Simulation summary

CsLa2LiSe4 (space group No. 63) by r²SCAN+rVV10 => E_f -2.06 eV per atom
double perovskite MgO6Pb2Te (space group No. 148) by r2SCAN meta-GGA => E_f -1.62 eV per atom